Simulation summary

compound	symmetry	case	theory	remark	charge transition level ε(0/-2) relative to the VBM at +2% biaxial strain in the (001) plane, most favorable defect orientation [eV]
diamond-cubic Ge	Fd3̄m, cubic	In_Ge-Fᵢ associate, minimum-energy configuration at every charge state	HSE06	the pair may not be bound; it may have changed its form; a charge isn't stable at this strain	0.464